Simulation summary

compound & symmetry & system & method & remark & result \\
\hline
(Mg, Si)-codoped w-AlN with Mg on 16.7% and Si on 16.7% of cation sites & - & (0001) thin film under 0% biaxial strain, one quasirandom Al$_{32}$Mg$_8$Si$_8$N$_{48}$ supercell & DFT (PBEsol) & the same calculation in r2SCAN+rVV10 missed its lab check & optical permittivity perpendicular to c 4.60; optical permittivity along c 4.83 \\
insertion MoO$_2$F$_2$(g) + SiCl$_2$(g) → MoO$_2$(SiCl$_2$F)F(g) & - & - & ωB97X-D3(BJ) & a species has a lower, rearranged form & Hirshfeld charge on the Mo in the product 0.88 e; Hirshfeld charge on the Si in the product 0.29 e \\
the gas-phase dissociation IrCl3Br → IrCl2Br + Cl & - & - & r2SCAN-D4//ωB97X-D3(BJ) & not checked against measurements; a ground state's spin is unsure & bond dissociation energy at 0 K 2.59 eV \\
dissociation of SiI$_3$OCH(CH$_2$N(CH$_3$)$_2$)(CH$_3$)* into dmap* and SiI$_3$* on Ni/Si-terminated NiSi(111) & - & dmap: 1-dimethylamino-2-propoxide & optB88-vdW//rev-vdW-DF2 & not checked against measurements & reaction energy (each species adsorbed separately) -1.11 eV \\
holes self-trapped as a peroxide in the +2 charge state in amorphous indium gallium oxide (In:Ga atomic ratio 1:1) & - & no more than a few Å from an O site at the VB top that originally had Ga–O bonds of 1.82 and 1.88 Å and one In–O bond of 2.26 Å, Fermi level at E$_c$, defect-free film taken as zero & DD-PBE0 & a learned potential made the glass; not checked against measurements, and a related check on crystals missed; one site in one model & formation energy (charge +2) 4.59 eV \\
bare NiAl(110) & - & surface Al atom (bonded to 6 Ni and 2 Al, and to Cl of the adsorbate; 0.2 Å above the adsorbate-free surface's top heavy atom; one of 2 alike) beside intact adsorbed AlMeCl2, coverage 1.08 per nm² & r2SCAN ΔSCF on r2SCAN+rVV10 geometries & its lab check passed, but had no case like this; its calibration, in a metal, may not carry over & core-level Al 2p3/2 binding energy (from the Fermi level, calibrated to one measured line) 72.89 eV \\
[Fe(NH$_3$)$_3$(OH)(H$_2$O)$_2$]²⁺ complex in water & - & geometry: octahedral, multiplicity: 6 & ωB97M-V/SMD//B3LYP-D4 with no outer waters & - & lowest Wiberg bond order from Fe to ammonia 0.23; highest Wiberg bond order from Fe to ammonia 0.28; Wiberg bond order from Fe to hydroxide 0.65; Wiberg bond order from Fe to water 0.17 \\
the aqueous equilibrium [Cu(C3H4N2)(OH)] + C3H3N2⁻ ⇌ [Cu(C3H3N2)2]⁻ + H2O & - & ligand, in any protonation state: imidazole & r2SCAN-D4/SMD//B3LYP-D4 with 12 explicit outer waters & the same calculation in ωB97M-V/SMD missed its lab check; the method's mean absolute error on like measurements is 1.9 log units & log10 of the binding constant at 25 °C 3.5 \\
non-crystalline Si$_3$N$_4$ with 4.3 surface NH$_2$ and 4.3 surface NH per square nanometer & - & reaction N-H* + MoO2Cl2 → N-MoO2Cl* + HCl at a full inhibitor layer of CF3C2H4SH (bound by CF3C2H4SH + NH2* → C3H4SF3* + NH3; 3.4 per nm²), less one molecule per cell,, 1.16 nm² surface unit cell & optB88-vdW//r2SCAN+rVV10 & not checked against measurements; its edge-sharing tetrahedra may be unusually reactive; one patch of a glass that a learned potential made; the reference layer relaxed to a lower form; the slab has a lower form & reaction energy (from the separated reactants to the adsorbed products) -0.05 eV; reaction energy (from the separated reactants to the separated products) 0.48 eV \\
gas-phase dissociative electron attachment e⁻ + SiMe(NMe2)3 → SiMe(NMe2)2⁻ + NMe2 & - & - & ωB97M-V//ωB97X-D3(BJ) & not checked against measurements & thermochemical threshold energy at 0 K 3.25 eV \\
pentatitanium trisilicide (Ti$_5$Si$_3$) & #193 & Na impurity, element-rich limits at μ$_i$ = μ$_i$(pure element) or where a vacancy formation energy reaches zero, other compounds neglected & optB86b-vdW on r2SCAN geometries & not checked against measurements & equilibrium activation energy of diffusion as an interstitial, from its most stable site (Ti-rich) 1.36 eV; equilibrium activation energy of diffusion as an interstitial, from its most stable site (Si-rich) 2.60 eV \\
amorphous ternary oxide containing gallium and zinc in a mole ratio of 1 to 1 & - & Zn atom (neighbours O at 1.91, 1.94, 1.98 and 2.00 Å; nearest metal Zn at 2.92 Å; 4.99 Å from the defect) at an O vacancy (charge +1; the missing O was bonded to 2 Ga and 1 Zn; nearest metals Ga at 1.8 Å, Zn at 2.2 Å, Ga at 2.9 Å, Zn at 2.9 Å and Ga at 3.2 Å) & LAK on r2SCAN geometries & a learned potential made the glass; this form is never the stable one in HSE06 & net s spin on the atom (in its PAW sphere) 0.003 electrons; net p spin on the atom (in its PAW sphere) 0.003 electrons; net d spin on the atom (in its PAW sphere) 0.004 electrons \\
wurtzite gallium nitride & #186 & Ca at the Ga position (CaGa), Δμ$_i$ = 0 for all elements, relative to the elemental phases & hybrid DFT (HSE06) & a lower state may be missing; not checked against measurements & formation energy with Fermi level in mid gap 1.47 eV; most stable charge with Fermi level in mid gap -1 e; formation energy with Fermi level at valence band top (charge +1) 2.50 eV; formation energy with Fermi level at valence band top (charge 0) 2.66 eV; formation energy with Fermi level at valence band top (charge -1) 3.08 eV \\
the gas-phase dissociative electron attachment e⁻ + BOI → BO + I⁻ & - & - & ωB97M-V//ωB97X-D3(BJ) & not checked against measurements & thermochemical threshold energy at 0 K 0.71 eV \\
IGZO (InGaZnO$_4$) & #10 & Hg at the Ga position (HgGa), ordered cations, spin moment of 1 μB in the 0 charge state and 0 μB in the -1 charge state & hybrid DFT (HSE06) & such energies were too low in their lab check & vertical emission energy if radiative (electron capture at charge 0) 0.98 eV; vertical photoionization energy (electron release from charge -1) 2.60 eV; vertical emission energy if radiative (hole capture at charge -1) 0.42 eV; vertical photoionization energy (hole release from charge 0) 2.04 eV \\
B2 CuZn & - & (111)-oriented single crystal, current direction [10$\bar{1}$], completely diffuse boundary scattering at the surfaces & r2SCAN + a Boltzmann size-effect model & not checked against measurements; its bulk resistivity comes from a calculation that missed its lab check & square-wire resistivity at 295 K (5 nm wide) 20.4 μΩ cm; square-wire resistivity at 295 K (10 nm wide) 11.9 μΩ cm; square-wire resistivity at 295 K (20 nm wide) 7.69 μΩ cm \\
OH-terminated amorphous HfO$_2$ (6.7 OH nm⁻²) & - & reaction [C5H7O2]* + Hf(MeCp)2Me(OMe) → Me* + [C5H7O2]Hf(MeCp)2(OMe)* (Hf(MeCp)2Me(OMe) = methoxo(methyl)bis(methylcyclopentadienyl)hafnium) at a full inhibitor layer of acetylacetone (enol) (bound by Hacac + OH* → C5H7O2* + H2O; 3.3 per nm²), less one molecule per cell,, 10 Pa gas pressure, 1.19 nm² cell & transition-state theory on rev-vdW-DF2//r2SCAN+rVV10 & not checked against measurements; a product has no bond to the surface, and might desorb; one patch of a glass that a learned potential made; the product can fall back, so it assumes a further step that takes 1 s; with estimated vibrations & log10 of the net rate per site in s⁻¹, ignoring competing reactions (150 °C) -25.6; log10 of the net rate per site in s⁻¹, ignoring competing reactions (250 °C) -22.3; log10 of the net rate per site in s⁻¹, ignoring competing reactions (350 °C) -21.4 \\
amorphous TiO2 with 4.1 OH per nm² & - & reaction O-H* + MoCl5 → O-MoCl4* + HCl at a full inhibitor layer of trimethoxy(propyl)silane (bound by Si(nPr)(OMe)3 + H* → SiC5H13O2* + CH4O; 2.0 per nm²), less one molecule per cell,, 1.46 nm² cell, gas at 10 Pa & transition-state theory on rev-vdW-DF2//r2SCAN+rVV10 & not checked against measurements; one patch of a glass that a learned potential made; with estimated vibrations & Arrhenius activation energy of the reaction from the adsorbed state (400 °C) 1.12 eV; log10 of the rate constant of the reaction from the adsorbed state in s⁻¹ (400 °C) 4.8; log10 of the reverse rate constant in s⁻¹ (400 °C) 8.9; log10 of the reaction probability per collision (400 °C) -3.2 \\
2×1 reconstruction of the clean Si(001) surface & - & reaction SiH4(g) → SiH3* + H* (dissociative adsorption) at neighbouring atoms of two dimers in one row (bare Si and bare Si), surface cell area 2.36 nm² & rev-vdW-DF2//r2SCAN+rVV10 & not checked against measurements; a state with two lone dangling bonds may have a lower, spin-polarized form & reaction energy (from the separated reactants to the product) -1.73 eV \\
rutile TiO$_2$–SnO$_2$ with (110) superlattice ordering & - & 1 and 3 cation planes in turn, stress-free, space group Pm, the ideal rutile cell's axes a ≤ b, single domain at 0 K and fixed strain & r2SCAN+rVV10 with PBEsol's Born charges and ε∞ & this method missed its lab check; undoped rutile TiO2 comes out much too soft & mean static permittivity 27.6; static permittivity normal to the layers 15.8; static permittivity along a 16.8; static permittivity along b 16.8; static permittivity along c 49.2 \\
isolated Mo atom on defective free-standing ML 1T-ZrS$_2$ (one V_S, upper S sublayer) & - & - & rev-vdW-DF2 on r2SCAN+rVV10 geometries & the same calculation in r2SCAN+rVV10 missed its lab check; the top is a crossing of two electronic states & energy relative to the free atom (at the transition state for passing through) -2.39 eV; energy relative to an adatom on the pristine sheet (at the transition state for passing through) 2.22 eV \\
wet-etch reaction in which liquid water breaks the Si-Si bond of silicon modeled as a SiH(SiH$_3$)F-SiH$_3$ cluster & - & extra explicit H2O: 3, medium: pure water, mechanism: associative & DLPNO-CCSD(T)/CBS//B3LYP-D4 plus ωB97M-V/SMD solvation & this method missed its lab check & Gibbs energy barrier at 25 °C (largest rise from the reactants or any minimum reached first) 108.4 kJ/mol; log10 of the Eyring rate per bond in s⁻¹ (25 °C, in pure water) -6.2 \\
gas-phase reaction Al(CH2CHCH2)(N(CH3)2)2 → Al(N(CH3)2) + CH3N(CH3)CH2CHCH2 & - & - & CCSD(T)//PBE0-D3(BJ) & the same calculation in ωB97M-V missed its lab check on main-group barriers; the saddle lies below the separated products & activation enthalpy at 298 K (one step) 176.7 kJ/mol \\
dried amorphous SiO2, with strained, exposed Si and 1.4 free OH per nm² & - & Si atom (bonded to 3 O and C, and to O of the surface) of intact adsorbed Si(nPr)(OMe)3, coverage 0.69 per nm² & PBEsol ΔSCF on r2SCAN+rVV10 geometries & not checked against measurements; one small patch, and a learned potential made the glass; the surface is metastable, as it has a lower form & core-level Si 2p3/2 binding-energy shift (relative to Si bonded to 3 O and C in gaseous Si(nPr)(OMe)3) 1.42 eV \\
silicon-rich hydrogenated amorphous silicon nitride (SiN:H) with 13% H (modelled as Si52N56H16) & - & reaction Si-N + NH3 → Si-NH2 + H-N of one molecule with one Si-N bond, at one 1.75 Å bond picked as typical, with the attacked Si bonded to 4 N, and the leaving N to 3 Si at angles of 118° and 127° to the bond & r2SCAN+rVV10 & barely checked against measurements; the glass is a bond-switching model; probably about 0.2 eV too low, to judge by coupled cluster on molecules; the attacked bond doesn't fully break; a higher saddle may lie on the way & transition-state energy (relative to the free gas and the empty glass) 2.57 eV; activation barrier (from the molecule's lowest state beside the bond) 3.17 eV \\
amorphous indium gallium zinc oxide with an atomic ratio of In:Ga:Zn = 2:2:1 & - & O atom (bonded to 2 In and 1 Ga; 3.88 Å from the defect) at interstitial H (charge -1; as a hydroxyl; nearest metals Ga at 2.5 Å, In at 2.7 Å, Ga at 3.2 Å, In at 3.2 Å and Ga at 3.5 Å) & HSE06 on r2SCAN geometries & such values missed their lab check; a learned potential made the glass; it may ionize in a larger cell; metals trap two of the electrons, and in HSE06 such forms are almost never as stable as charge +1; includes a lasting rearrangement of the glass; the sign means little, as η is near 1 & quadrupole coupling C_Q of ¹⁷O -5.54 MHz \\
gas-phase formation of OAc⁻ from Mn(OAc)⁻ by loss of atomic Mn & - & - & ωB97M-V//ωB97X-D3(BJ) & not checked against measurements & dissociation energy at 0 K 1.24 eV \\
gaseous vinyltrimethylsilane (SiMe3(vinyl)) & - & C atom (bonded to 2 H and C), free molecule & PBEsol ΔSCF on r2SCAN+rVV10 geometries & - & core-level C 1s binding energy (from the vacuum level, calibrated to one measured line) 290.23 eV; core-level C 1s binding-energy shift (relative to C bonded to 4 H in gaseous CH4) -0.61 eV \\
an O vacancy near the interface of HfO2 on Si(001) & - & 1.1 Å into the amorphous HfO2 from interface 1, the upper (001) face of Si against HfO2, at a site bonded to 2 Hf + 1 Si & HISS & one site in one model; shallow levels aren't counted & stable charge across the gap of Si 0.00 e \\
perovskite SrTiO3 with 6 La for Sr and 6 Al for Ti in 8 formula units & - & one quasi-random cell, stress-free, space group Ama2, pseudocubic axes a ≤ b ≤ c & DFT (LDA) & the same calculation in PBEsol on the r2SCAN+rVV10 structure missed its lab check & optical permittivity along a 5.01; optical permittivity along b 4.98; optical permittivity along c 4.98 \\
amorphous Ga-Zn oxide (Ga:Zn = 2:1) & - & Ga atom (bonded to 5 O at 1.87 to 2.25 Å), defect-free, quenched sample 2 & DFT (r2SCAN) & such values missed their lab check; a learned potential made the glass & quadrupole coupling C_Q of ⁷¹Ga 11.0 MHz; field-gradient asymmetry η 0.75 \\
gas-phase dissociative ionization e⁻ + Se(OH)(OEt) → Se(OEt)⁺ + OH + 2 e⁻ & - & - & r2SCAN-D4//ωB97X-D3(BJ) & not checked against measurements & thermochemical threshold energy at 0 K 11.22 eV \\